[LAK on r2SCAN geometries] amorphous In-Ga-Zn-O (In:Ga:Zn = 2:1:2), Ga atom (bonded to 5 O at 1.88 to 2.04 Å), undefected host, quenched structure no. 1 (remark: such values missed their lab check; a learned potential made the glass): ⁷¹Ga quadrupolar coupling constant C_Q = 13.6 MHz
[HSE06 on r2SCAN geometries] amorphous In-Ga-Zn-O (In:Ga:Zn = 1:4:1), Ga atom (bonded to 4 O; 3.32 Å from the defect) at an O vacancy (charge 0; the missing O was bonded to 1 In and 2 Ga; nearest metals Ga at 1.6 Å, Ga at 1.7 Å, In at 2.0 Å, Ga at 3.0 Å and Ga at 3.3 Å) (remark: such values missed their lab check; a learned potential made the glass): ⁷¹Ga quadrupolar coupling constant C_Q = -18.1 MHz
[LAK on r2SCAN geometries] amorphous InGaZnO4, Ga atom (bonded to 4 O; 3.26 Å from the defect) at an O vacancy holding one H (charge +1; as H on metal; the missing O was bonded to 3 In and 1 Ga; nearest metals In at 1.9 Å, In at 2.1 Å, Ga at 2.4 Å, In at 2.4 Å and Ga at 3.3 Å) (remark: such values missed their lab check; a learned potential made the glass; includes a lasting rearrangement of the glass): ⁷¹Ga quadrupolar coupling constant C_Q = 20.0 MHz
[HSE06 on r2SCAN geometries] amorphous In-Ga-Zn-O (In:Ga:Zn = 1:3:2), Ga atom (bonded to 5 O; 2.85 Å from the defect) at an O vacancy holding one H (charge -1; as H on metal; the missing O was bonded to 3 Ga and 1 Zn; nearest metals Ga at 2.0 Å, Ga at 2.2 Å, Ga at 2.4 Å, Zn at 2.4 Å and Ga at 3.0 Å) (remark: such values missed their lab check; a learned potential made the glass; it may ionize in a larger cell; metals trap two of the electrons, and in HSE06 such forms are almost never as stable as charge +1; includes a lasting rearrangement of the glass; the sign means little, as η is near 1): ⁷¹Ga quadrupolar coupling constant C_Q = 15.7 MHz
[DFT-r2SCAN] amorphous Ga-Zn-O with Ga:Zn = 5:1, Ga atom (bonded to 4 O; 3.20 Å from the defect) at an O vacancy holding two H (charge 0; as two H on metals; the missing O was bonded to 2 Ga and 2 Zn; nearest metals Zn at 1.8 Å, Ga at 2.0 Å, Ga at 2.1 Å, Zn at 2.3 Å and Ga at 3.3 Å) (remark: such values missed their lab check; a learned potential made the glass): ⁷¹Ga quadrupolar coupling constant C_Q = 14.1 MHz, EFG asymmetry parameter η = 0.49
[LAK on r2SCAN geometries] amorphous In-Ga-O with In:Ga = 1:1, Ga atom (with a share of the trapped electrons; neighbours O at 1.82, 1.86 and 1.90 Å; nearest metal In at 2.60 Å; 4.5 Å from the defect) at interstitial H (charge -1; as a hydroxyl; nearest metals Ga at 2.5 Å, In at 2.6 Å, In at 2.8 Å, In at 2.9 Å and In at 3.0 Å) (remark: such values missed their lab check; a learned potential made the glass; metals trap two of the electrons, and in HSE06 such forms are almost never as stable as charge +1; includes a lasting rearrangement of the glass): ⁷¹Ga quadrupolar coupling constant C_Q = 12.9 MHz, EFG asymmetry parameter η = 0.61
[HSE06 on r2SCAN geometries] amorphous In-Ga oxide (In:Ga = 3:1), Ga atom (bonded to 5 O; to 4 O without the defect; 2.86 Å from the defect) at interstitial H (charge -1; as a hydroxyl; nearest metals In at 2.6 Å, In at 2.6 Å, In at 2.7 Å, Ga at 2.8 Å and Ga at 2.9 Å) (remark: such values missed their lab check; a learned potential made the glass; it may ionize in a larger cell; metals trap two of the electrons, and in HSE06 such forms are almost never as stable as charge +1): ⁷¹Ga quadrupolar coupling constant C_Q = -14.2 MHz
[DFT-r2SCAN] Ga₂O₃ in the amorphous phase, Ga atom (bonded to 4 O; 3.69 Å from the defect) at an O vacancy (charge +2; the missing O was bonded to 3 Ga; nearest metals Ga at 2.1 Å, Ga at 2.4 Å, Ga at 3.0 Å, Ga at 3.2 Å and Ga at 3.5 Å) (remark: such values missed their lab check; a learned potential made the glass; the structure isn't a minimum in HSE06; includes a lasting rearrangement of the glass; the sign means little, as η is near 1): ⁷¹Ga quadrupolar coupling constant C_Q = -15.5 MHz, EFG asymmetry parameter η = 0.94
[DFT-r2SCAN] amorphous Ga-Zn-O with Ga:Zn = 2:1, Ga atom (bonded to 4 O; 3.58 Å from the defect) at an O vacancy holding one H (charge -1; as H on metal; the missing O was bonded to 2 Ga and 2 Zn; nearest metals Ga at 1.1 Å, Ga at 1.7 Å, Zn at 2.5 Å, Ga at 3.2 Å and Zn at 3.4 Å) (remark: such values missed their lab check; a learned potential made the glass; metals trap two of the electrons, and in HSE06 such forms are almost never as stable as charge +1; includes a lasting rearrangement of the glass): ⁷¹Ga quadrupolar coupling constant C_Q = 22.6 MHz, EFG asymmetry parameter η = 0.14
[HSE06 on r2SCAN geometries] amorphous Ga-Zn-O with Ga:Zn = 1:2, Ga atom (bonded to 4 O; 3.05 Å from the defect) at an O vacancy holding one H (charge -1; as H on metal; the missing O was bonded to 1 Ga and 3 Zn; nearest metals Zn at 1.5 Å, Zn at 1.6 Å, Zn at 1.8 Å, Zn at 2.0 Å and Zn at 3.3 Å) (remark: such values missed their lab check; a learned potential made the glass; metals trap two of the electrons, and in HSE06 such forms are almost never as stable as charge +1): ⁷¹Ga quadrupolar coupling constant C_Q = 18.1 MHz
[LAK on r2SCAN geometries] amorphous In-Ga-Zn-O (In:Ga:Zn = 4:2:3), Ga atom (bonded to 4 O at 1.85 to 1.87 Å), undefected host, quenched structure no. 4 (remark: such values missed their lab check; a learned potential made the glass): ⁷¹Ga quadrupolar coupling constant C_Q = 39.7 MHz
[HSE06 on r2SCAN geometries] amorphous In-Ga-Zn-O (In:Ga:Zn = 2:1:1), Ga atom (bonded to 6 O; 2.32 Å from the defect) at an O vacancy holding two H (charge +2; as one H on metal and a hydroxyl; the missing O was bonded to 4 In; nearest metals In at 2.0 Å, In at 2.3 Å, In at 2.4 Å, In at 2.7 Å and In at 3.6 Å) (remark: such values missed their lab check; a learned potential made the glass): ⁷¹Ga quadrupolar coupling constant C_Q = -10.6 MHz
[HSE06 on r2SCAN geometries] amorphous In-Ga-Zn-O (In:Ga:Zn = 1:1:2), Ga atom (bonded to 5 O; to 4 O without the defect; 2.50 Å from the defect) at interstitial H (charge -1; as a hydroxyl; nearest metals Zn at 2.3 Å, Zn at 2.3 Å, Ga at 2.5 Å, Ga at 2.8 Å and In at 3.0 Å) (remark: such values missed their lab check; a learned potential made the glass; metals trap two of the electrons, and in HSE06 such forms are almost never as stable as charge +1): ⁷¹Ga quadrupolar coupling constant C_Q = -10.4 MHz
[DFT-r2SCAN] amorphous In-Ga-Zn-O (In:Ga:Zn = 1:2:1), Ga atom (bonded to 4 O; 3.71 Å from the defect) at interstitial H (charge -1; as a hydroxyl; nearest metals Ga at 2.4 Å, In at 2.5 Å, Ga at 2.8 Å, Ga at 2.9 Å and In at 3.0 Å) (remark: such values missed their lab check; a learned potential made the glass; it may ionize in a larger cell; metals trap two of the electrons, and in HSE06 such forms are almost never as stable as charge +1; includes a lasting rearrangement of the glass): ⁷¹Ga quadrupolar coupling constant C_Q = 18.3 MHz, EFG asymmetry parameter η = 0.80
[DFT-r2SCAN] amorphous In-Ga-Zn-O (In:Ga:Zn = 2:2:1), Ga atom (with a share of the trapped electrons; neighbours O at 1.87, 1.89 and 1.94 Å; nearest metal In at 2.65 Å; 4.68 Å from the defect) at interstitial H (charge -1; as a hydroxyl; nearest metals Ga at 2.3 Å, In at 2.5 Å, In at 2.7 Å, In at 2.9 Å and Zn at 3.2 Å) (remark: such values missed their lab check; a learned potential made the glass; metals trap two of the electrons, and in HSE06 such forms are almost never as stable as charge +1): ⁷¹Ga quadrupolar coupling constant C_Q = -16.5 MHz, EFG asymmetry parameter η = 0.76
[LAK on r2SCAN geometries] amorphous In-Ga-Zn-O (In:Ga:Zn = 10:1:1), Ga atom (bonded to 4 O; to 5 O without the defect; 3.60 Å from the defect) at interstitial H (charge -1; as a hydroxyl; nearest metals Ga at 2.4 Å, In at 2.4 Å, Zn at 2.6 Å, In at 2.8 Å and In at 3.1 Å) (remark: such values missed their lab check; a learned potential made the glass; metals trap two of the electrons, and in HSE06 such forms are almost never as stable as charge +1; includes a lasting rearrangement of the glass): ⁷¹Ga quadrupolar coupling constant C_Q = 22.7 MHz